First-principles data

Task: estimate the PBEsol result for MgCoIn₂ in P4₂/mnm, no. 136.
Answer: ρ 6.74 g/cm3, E_hull (compound itself excluded from the hull) -23 meV per atom and total density of states (TDOS) at E_F 0.58 per eV per atom

Q: What does a learned potential, on a structure that the potential relaxed and DFT didn't give for Mn₂Os₃C in P6̄m2, no. 187?
A: The equilibrium volume V_0 from ML force field relaxation only (no DFT relaxation) is 11.50 A^3/atom, the formation energy from a machine-learning potential on its own relaxed structure without DFT relaxation is 0.038 eV atom⁻¹ and the ΔE_MLIP vs. competing phases (MLIP-relaxed, not DFT-relaxed) is 65 meV per atom.